RPBE//r2SCAN+rVV10 run on clean Ru(0001), reaction C6H9* + H2O → BuCCH + OH* at a full inhibitor layer of 1-hexyne (bound by BuCCH → C6H9* + ½ H2; 6.3 per nm²), slab cell with a surface area of 1.57 nm² (remark: r2SCAN+rVV10 missed its lab check on layers' densities and losses; other bonds change too) finished: energy of the adsorbed products relative to the separated reactants = 1.24 eV, overall reaction energy, separated reactants to separated products = 0.05 eV, gaseous product desorption energy = -1.19 eV
r2SCAN+rVV10 run on clean TiN(100), reaction [C2H5S]* + Mo(CO)6 → [C2H5S]Mo(CO)5* + CO at a full inhibitor layer of diethyl sulfide (bound by Et2S → C2H5S* + C2H5*; 2.2 per nm²), slab cell with a surface area of 1.78 nm² (remark: an unconfirmed saddle) finished: atoms-in-molecules (AIM) charge of the reacting C atom at the transition state = 1.04 e
optB88-vdW//r2SCAN+rVV10 run on monoclinic HfO2(-111) hydroxylated to 2.3 OH/nm² at terminal sites and 2.3 OH/nm² at bridging sites, tricarbonyl(trimethylenemethane)ruthenium adsorbed, slab cell with a surface area of 1.31 nm² (remark: not checked against measurements) finished: energy change on adsorption of the intact molecule (negative if bound) = -0.90 eV
rev-vdW-DF2//r2SCAN+rVV10 run on clean W(110), tris(cyclopentadienyl)lanthanum adsorbed on a full inhibitor layer of butanethiol (bound by BuSH → C4H9S* + ½ H2; 6.1 per nm²), less one molecule per cell,, slab cell with a surface area of 1.48 nm² (remark: not checked against measurements; the reference layer relaxed to a lower form) finished: energy change on adsorption of the intact molecule (negative if bound) = -0.70 eV